DFT results

Compound & Space group & System & Method & Remark & Result \\
\hline
orthorhombic Ni₂Ge & - & -1.5% (001) biaxial strain & PBE & - & longest Ni–X distance (X = first-shell neighbor) 2.777 Å; strain component in the direction normal to (001) 1.605 % \\
NiO & No. 225 & +1.2% (001) biaxial strain & PBE & not the ground state & longest Ni–X distance (X = first-shell neighbor) 2.128 Å \\
Ni₂Co₃Si₁₀ & No. 71 & -2% (001) biaxial strain & r2SCAN & - & longest Ni–X distance (X = first-shell neighbor) 2.354 Å; strain component in the direction normal to (001) 1.480 % \\
PtNi3GeSi3 & Pm & at 2 GPa & PBEsol & - & longest Ni–X distance (X = first-shell neighbor) 2.796 Å; relative volume change -1.094 % \\
AlNiTi & No. 38 & under uniaxial strain of +3% in the [010] direction & LDA & - & longest Ni–X distance (X = first-shell neighbor) 2.868 Å; ⟨ε⊥⟩ -0.622 % \\
FePtAuNi & Pmmm & at 8 GPa & PBE & - & longest Ni–X distance (X = first-shell neighbor) 2.736 Å; relative volume change -3.858 % \\
ordered PtNiGe₀.₅Si₁.₅ & No. 6 & under uniaxial strain of +0.75% in the [100] direction & PBE & - & longest Ni–X distance (X = first-shell neighbor) 2.911 Å; ⟨ε⊥⟩ -0.249 % \\
NiCoSi₂ & No. 25 & - & PBE & - & longest Ni–X distance (X = first-shell neighbor) 2.382 Å \\
Pt2Mo-type Ni₂V & - & - & PBE & - & longest Ni–X distance (X = first-shell neighbor) 2.554 Å \\
NiCo₃ & No. 10 & under uniaxial strain of +1% in the [001] direction & PBEsol & - & longest Ni–X distance (X = first-shell neighbor) 2.471 Å; ⟨ε⊥⟩ -0.217 % \\
NiPd₂PtSi₄ & No. 6 & -1% (010) biaxial strain & PBEsol & - & longest Ni–X distance (X = first-shell neighbor) 2.815 Å; strain component in the direction normal to (010) 1.316 % \\
NiPS3 & C2/m & -0.5% biaxial strain in the (001) plane & PBE+D3(BJ) & - & longest Ni–X distance (X = first-shell neighbor) 2.404 Å; strain component in the direction normal to (001) 0.200 % \\